DFT results

Task: estimate the DFT (PBE) result for hafnium germanate (space group Cmmm).
Answer: electron band mass 0.32 mₑ

Task: estimate the DFT (PBEsol) result for AlNbO4 (space group I41/a).
Answer: electron band mass 1.75 mₑ

Task: estimate the DFT-LDA result for Cs2PdF6 (space group Fm-3m).
Answer: electron band mass 2.42 mₑ

Task: estimate the DFT (PBEsol) result for Zn2As2O7 (space group C2/m).
Answer: electron band mass 0.28 mₑ

Q: What does DFT (PBEsol) give for In5Ga3N8 (space group Cmm2) (remark: doubtful: the gap is so narrow that the bands may be inverted)?
A: The electron band mass is 0.03 mₑ.

Task: estimate the PBEsol+D3(BJ) result for InGaAl2O6 (space group R32) (R32 order with 100% unlike pairs).
Answer: electron band mass 0.28 mₑ

Q: What does r2SCAN meta-GGA give for In4Te2SeS (space group P3m1) (+1.5% biaxial strain in the (0001) plane, other dimensions held)?
A: The electron band mass is 0.09 mₑ.

Q: What does r²SCAN+rVV10 give for barium hypomanganate (space group R-3m)?
A: The electron band mass is 1.68 mₑ.

Task: estimate the PBE+D3 result for GaAlAsSb (space group P3m1) (remark: doubtful: the gap is so narrow that the bands may be inverted).
Answer: electron band mass 0.07 mₑ

Q: What does DFT (PBEsol) give for Sr2SeSO6 (space group Pm)?
A: The electron band mass is 0.88 mₑ.

Task: estimate the DFT-LDA result for calcium selenogallate (space group I-4).
Answer: electron band mass 0.23 mₑ

Task: estimate the r²SCAN+SOC result for YInF6 (space group P4/mmm) (+0.75% biaxial strain in the (110) plane).
Answer: electron band mass 0.59 mₑ

Task: estimate the DFT (PBEsol) result for KSrZrNbO6 (space group F-43m).
Answer: electron band mass 0.47 mₑ

Task: estimate the GLLB-SC result for Mg3Zn3TeS2Se3 (space group P31m).
Answer: electron band mass 0.17 mₑ

Q: What does r2SCAN meta-GGA give for Ca2OF2 (space group Cmmm)?
A: The electron band mass is 0.63 mₑ.

Q: What does DFT (PBEsol) give for ScTlS2 (space group P63/mmc) (+5.4% shear strain between [0001] and [1-100])?
A: The electron band mass is 0.88 mₑ.

Task: estimate the GFN1-xTB (tight binding) result for SnSi5Ge6 (space group Cm) (+1% uniaxial strain along [010], other dimensions held) (remark: doubtful: the gap is so narrow that the bands may be inverted).
Answer: electron band mass 0.32 mₑ

Task: estimate the GLLB-SC result for a sheet of GeSb2Se2Te2 (+2.4% biaxial strain in its plane).
Answer: electron band mass 0.14 mₑ

Q: What does vdW-DF-C09 give for WMoO6 (space group Pmc21) (+0.5% biaxial strain in the (001) plane)?
A: The electron band mass is 0.83 mₑ.

Q: What does optB88-vdW give for Lu4Ti3O12 (space group R-3)?
A: The electron band mass is 1.37 mₑ.

Q: What does DFT (PBEsol) give for Cs2Tl2I3Cl3 (space group R3m) (+0.5% biaxial strain in the (0001) plane) (remark: doubtful)?
A: The electron band mass is 0.25 mₑ.

Q: What does mBJ give for ZnSnO2 (space group P4mm) (remark: doubtful)?
A: The electron band mass is 0.61 mₑ.

Task: estimate the GLLB-SC result for Al4P2AsSb (space group Pmm2).
Answer: electron band mass 0.29 mₑ

Task: estimate the mBJ result for Hg2B2O5 (space group P-1) (on the lattice of Cd2B2O5).
Answer: electron band mass 0.60 mₑ